Computed values

[TASK] H-decorated N_O defect in the near-interface region of a-Al2O3 on bixbyite In2O3(001), 7.2 Å into the bixbyite In2O3 from interface 1 (remark: one site in one model; shallow levels aren't counted; the passivant doesn't stay bonded at the defect; a nearby site is lower; a lower state of another sort isn't counted; includes a wider rearrangement of the stack; its depth differs with its charge): net charge of the most stable defect state at E_F − E_V = 0 in bixbyite In2O3 = 5 e